{"formula": "monoclinic Cu2TiTe3 (copper titanium telluride)", "sg": "P21/m", "xc": "r²SCAN+D3(BJ)", "E_form [eV per atom]": -0.45}
{"formula": "tetragonal MnB (manganese boride)", "sg": "I41/amd", "xc": "optPBE-vdW", "mean density of states in a window of roughly ±0.2 eV centred on EF [states/eV per atom]": 0.690, "spin polarisation near the Fermi level [%]": 21.17, "maximum local spin moment [Bohr magnetons]": 1.758}